Calculated properties

With RPBE on r2SCAN+rVV10 geometries, we obtain for one W atom on free-standing pristine monolayer 1H-MoSe2 (remark: not checked against measurements; the top is a crossing of two electronic states; assumes that the spin changes freely; a lower state that displaces an atom of the sheet isn't counted) a barrier to pass through the sheet from its deepest site of 1.55 eV.